Simulation summary

1. HfMnCoPt intermetallic (space group Pmmm), (001) biaxial strain, ε∥ = +1%, ε⊥ = 0: r2SCAN-L net magnetization 0.97 Bohr magnetons per atom
2. PuCo2 intermetallic (space group Fd-3m): PBEsol+SOC (remark: doubtful: the run may have ended in a false, metastable or unconverged electronic or spin state) net magnetization 0.00 Bohr magnetons per atom
3. V3IrGaTe8 (vanadium iridium gallium telluride) (space group R3m): vdW-DF-C09 net magnetization 0.12 Bohr magnetons per atom
4. Cu3Co5 intermetallic (space group Pmm2): DFT (PBEsol) net magnetization 0.99 Bohr magnetons per atom
5. YUO4 (yttrium uranium oxide) (space group I41/amd): DFT (PBEsol) net magnetization 0.17 Bohr magnetons per atom
6. LaNi4Co intermetallic (space group Cmmm): SOGGA net magnetization 0.42 Bohr magnetons per atom
7. CsVSe2 (space group C2/c), spins ferromagnetic: hybrid DFT (HSE06) (remark: doubtful: a missing or small moment may come from starting with too little spin, or none) net magnetization 0.00 Bohr magnetons per atom
8. MgMn2SeTe2 (space group Immm): DFT (r2SCAN) (remark: not the ground state) net magnetization 1.67 Bohr magnetons per atom